r2SCAN predicts that NaCuSe (P6₃/mmc) has a density of 4.60 g/cm³, an energy above competing phases of 25 meV/atom and a cohesive energy of 3.23 eV/atom.
r2SCAN+rVV10 gives AgMg3GaTe5 (C222) a density of 4.60 g/cm³, an energy above competing phases of 22 meV/atom and a cohesive energy of 3.13 eV/atom.
r2SCAN predicts that Y₃NiAl₃TiO₁₂ (Ia3̄) has a density of 4.76 g/cm³, an energy above competing phases of 26 meV/atom and a cohesive energy of 6.67 eV/atom.
PBEsol predicts that Ta₇Nb₂Au₄C₆ (P2/m) has a density of 14.80 g/cm³, an energy above competing phases of 43 meV/atom and a states at Fermi level of 0.42 per eV per atom.
r2SCAN predicts that CaNi₂Ga₂ (I4/mmm) has a density of 5.96 g/cm³, an energy above competing phases of 52 meV/atom, a cohesive energy of 3.86 eV/atom and a states at Fermi level of 0.48 per eV per atom.
r2SCAN gives PbScHf₃Ta₂Sb₃S₁₈ (P321) a density of 4.54 g/cm³, an energy above competing phases of 35 meV/atom and a cohesive energy of 4.81 eV/atom.
r2SCAN+rVV10 predicts that Ag₄PbCd₂SnS₈ (P4̄) has a density of 5.23 g/cm³, an energy above competing phases of 61 meV/atom and a cohesive energy of 3.28 eV/atom.
optB86b-vdW predicts that TaMoTe2S2 (R-3m) has a density of 7.51 g/cm³, an energy above competing phases of 39 meV/atom and a states at Fermi level of 0.57 per eV per atom.
r2SCAN predicts that MgAl₂SiC₃ (Pmmn) has a density of 3.08 g/cm³ and a cohesive energy of 5.37 eV/atom.
r2SCAN+rVV10 predicts that CsY3S4 (R-3m) has a density of 4.47 g/cm³, an energy above competing phases of 9 meV/atom, a cohesive energy of 5.50 eV/atom and a states at Fermi level of 0.33 per eV per atom.
r2SCAN predicts that CaYO₂ (P4/nmm) has a density of 4.87 g/cm³, an energy above competing phases of 106 meV/atom, a cohesive energy of 6.09 eV/atom and a states at Fermi level of 0.16 per eV per atom.
r2SCAN gives Zr₈Tl₅C₆ (P2/m) a density of 8.68 g/cm³, an energy above competing phases of 83 meV/atom, a cohesive energy of 6.02 eV/atom and a states at Fermi level of 0.29 per eV per atom.